{"formula": "4H-SiC", "sg": "P63mc", "case": "Mg on Si's site next to N on C's site, 4H polytype, charge -1, Cs symmetry, atom: the defect's N, with 3 Si and 1 Mg as neighbours", "xc": "r2SCAN", "largest wavenumber from the one-atom partial Hessian (rest of the lattice frozen) [1/cm]": 694, "second-highest vibrational wavenumber from the single-atom partial Hessian (all other atoms frozen) [1/cm]": 680, "lowest vibrational wavenumber from the single-atom partial Hessian (all other atoms frozen) [1/cm]": 569}
{"formula": "α-quartz SiO2", "sg": "P3221", "case": "Mg on Si's site next to N on O's site, charge -1, C1 symmetry, atom: the defect's N, with 1 Si and 1 Mg as neighbours", "xc": "PBEsol at r2SCAN's lattice", "largest wavenumber from the one-atom partial Hessian (rest of the lattice frozen) [1/cm]": 734}
{"formula": "m-HfO2", "case": "F replacing O adjacent to Si replacing Hf, charge +1, at a 3-fold site of O, C1 symmetry, atom: the defect's F, with 2 Hf, 1 O and 1 Si as neighbours", "xc": "r2SCAN", "largest wavenumber from the one-atom partial Hessian (rest of the lattice frozen) [1/cm]": 380, "second-highest vibrational wavenumber from the single-atom partial Hessian (all other atoms frozen) [1/cm]": 352, "lowest vibrational wavenumber from the single-atom partial Hessian (all other atoms frozen) [1/cm]": 217}
{"formula": "diamond cubic Si", "sg": "Fd-3m", "case": "substitutional Au dopant adjacent to H in an interstitial position, charge 0, Cs symmetry, atom: the defect's H, with 1 Si and 1 Au as neighbours", "xc": "r2SCAN", "remark": "the ground state's spin is unsure", "largest wavenumber from the one-atom partial Hessian (rest of the lattice frozen) [1/cm]": 1563, "second-highest vibrational wavenumber from the single-atom partial Hessian (all other atoms frozen) [1/cm]": 1012, "lowest vibrational wavenumber from the single-atom partial Hessian (all other atoms frozen) [1/cm]": 390}
{"formula": "β-Si3N4", "sg": "P63/m", "case": "Hf on Si's site next to Si on N's site, charge +4, Cs symmetry, atom: the defect's Si, with 4 N and 1 Si as neighbours", "xc": "r2SCAN", "remark": "further local modes may be missing", "largest wavenumber from the one-atom partial Hessian (rest of the lattice frozen) [1/cm]": 709, "second-highest vibrational wavenumber from the single-atom partial Hessian (all other atoms frozen) [1/cm]": 550, "lowest vibrational wavenumber from the single-atom partial Hessian (all other atoms frozen) [1/cm]": 467}